Simulation summary

Crystal, Space group, Case, Functional, Remark, Result
Au5Cu, -, "film with its surfaces parallel to the (100) planes, about 10 Å thick, with Li for the outermost Au", HSE06, doubtful: this k-mesh is coarse for a metal, workfunction 2.97 eV
Pb4Si4Ge5C3, Imm2, -, vdW-DF2, doubtful: it relaxed to a cell whose proportions differ from the given one's by over 8%, calculated energy band gap 0.00 eV
A15 Ta3Sn, -, -, LDA, -, N(E) within ~0.4 eV of EF 1.041 states/eV per atom
Sc2Ni3Si, P63/mmc, -, PBEsol, -, N(E) within ~0.4 eV of EF 0.609 states/eV per atom; Voigt–Reuss–Hill shear modulus 83.85 GPa; VRH-averaged elastic modulus E 213.7 GPa; c11 293.6 GPa; c12 81.15 GPa; c13 91.21 GPa
TlHgInBrCl5, P1, -, r2SCAN, -, cell volume per atom 31.5 Å³/atom
Au5Cu4Al, P4/mmm, "neutral Au-on-Cu antisite (next to 1 Al, 8 Au and 5 Cu), 40-atom cell, from the pure elements", r²SCAN+SOC, doubtful: it includes the strain energy of another functional's geometry, ΔEf 0.20 eV
Ba2GeBi5, I4mm, "neutral germanium antisite on the bismuth site (5-fold site), 32-atom cell, from the pure elements", LDA, doubtful: it includes the strain energy of another functional's geometry, ΔEf 0.71 eV
CdZn4S3Te2, Imm2, "(010) surface, 8.1 Å film", r2SCAN, -, mean NN distance 2.390 angstrom; slab thickness between the outermost nuclei 7.362 angstrom; closest atom–atom distance 2.272 angstrom
LaRhGa, P63/mmc, -, r2SCAN, -, N(E) within ~0.2 eV of EF 0.668 states/eV per atom
CsCdAs (100) surface, P4/nmm, 6.9 Å film, HISS, -, calculated lowest direct bandgap 1.072 eV
BaRhIn2 (001) surface, Cmcm, 12.0 Å film, PBEsol, -, N(E) within ~0.2 eV of EF 0.603 states/eV per atom
MgTiIrRh, F-43m, "neutral rhodium antisite on the magnesium site, 32-atom cell", SCAN+rVV10, -, N(E) within ~0.4 eV of EF 0.389 states/eV per atom
GaNbO4 (010) surface, Pnc2, 9.3 Å film, PBEsol, -, VBM depth below vacuum 8.70 eV
Ge9C, Cm, -, r2SCAN, -, a 12.76 angstrom; lattice parameter b 3.865 angstrom; lattice constant c 9.456 angstrom; density 5.443 g/cm^3; mean NN distance 2.277 angstrom; lattice angle β of the conventional cell 119.4 °
Sr2MnRh4Sb3, P-4m2, "bismuth substitutional on antimony (4-fold site), 16.7% Bi", HISS, not the ground state, N(E) within ~0.4 eV of EF 0.415 states/eV per atom; DOS spin polarization near EF -9.40 %; total magnetic moment per cell 7.695 Bohr magnetons; maximum atom-resolved spin moment 4.541 Bohr magnetons
ordered CdSe0.5S0.25Te0.25, Cm, -, r2SCAN, -, conduction-band effective mass 0.11 m_0